Computed values

DFT (r2SCAN) run on Li2Pd2H3 [P4/mmm] finished: formation energy = -0.35 eV per atom
DFT (r2SCAN) run on VRu2Rh8Ir [Pmm2] finished: formation energy = -0.14 eV per atom
DFT (r2SCAN) run on TiVOs6B16 [Amm2] finished: formation energy = -0.38 eV per atom
DFT (r2SCAN) run on SrMg2Sb2 [P-3m1] finished: formation energy = -0.94 eV per atom
DFT (r2SCAN) run on CaWN2 [P63/mmc] finished: formation energy = -1.09 eV per atom
DFT (r2SCAN) run on titania [C2/m] finished: formation energy = -3.27 eV per atom; vs expt.: TiO2 (phase not stated): formation enthalpy = -944.7 kJ/mol (298 K)
DFT (r2SCAN) run on La3Zn2N3 [I4/mmm] finished: formation energy = -1.13 eV per atom
DFT-PBEsol run on ruthenium monocarbide [F-43m] finished: formation energy = 0.45 eV per atom
r²SCAN+rVV10 run on InGa2N3 [Cmc2_1] finished: formation energy = -0.49 eV per atom
DFT (r2SCAN) run on Ba3Zn7O10 [Pmmm] finished: formation energy = -1.93 eV per atom
r²SCAN+U run on MgFeV2O7 [Cc] finished: formation energy = -2.39 eV per atom
r²SCAN+U run on NiMnO2 [R-3m] finished: formation energy = -1.60 eV per atom
r²SCAN+rVV10 run on Mg2InSbTe2 [Pmn2_1] finished: formation energy = -0.72 eV per atom
DFT (r2SCAN) run on Sc2BiO [P4/nmm] finished: formation energy = -2.00 eV per atom
B3LYP run on In3TaSe4 [I-43m] finished: formation energy = -0.71 eV per atom
r²SCAN+rVV10 run on Au3Sn4SiP6 [I-42m] finished: formation energy = -0.07 eV per atom
r²SCAN+rVV10 run on TlNbO2Cl2 [Amm2] finished: formation energy = -2.06 eV per atom
r²SCAN+rVV10 run on Au2HgAsP [Cmc2_1] finished: formation energy = -0.07 eV per atom
DFT (r2SCAN) run on BeSiO3 [R-3c] finished: formation energy = -2.75 eV per atom
DFT (r2SCAN) run on ZrOSe [P2_13] finished: formation energy = -2.63 eV per atom
DFT (r2SCAN) run on NaCuS2 [Cmcm] finished: formation energy = -0.58 eV per atom
r²SCAN+rVV10 run on CuCdPt2O6 [Cmmm] finished: formation energy = -0.89 eV per atom
DFT (r2SCAN) run on molybdenum oxide tetrafluoride [P4/n] finished: formation energy = -2.61 eV per atom; vs expt.: MoOF4 (P21/c): formation enthalpy = -1380 kJ/mol (298 K)
r²SCAN+rVV10 run on ordered MgTe0.25Se0.75 [R3m] finished: formation energy = -1.32 eV per atom